BSO4F (P3) by HSE06 → calculated lowest direct bandgap 9.29 eV
KLiNb2Se4 (P-3m1) by r2SCAN+rVV10 → density ρ 5.62 g/cm³, formation energy with respect to competing phases 11 meV atom⁻¹, cohesive energy (E_coh) 4.59 eV atom⁻¹
TiW3 (Immm) by r²SCAN → compression modulus 256 GPa
O7V6 (R-3) by r²SCAN → site magnetic moment (max.) 1.87 μ_B, spontaneous magnetization 0.00 T, energy by which FM order is favored over the best competing order -283 meV per magnetic atom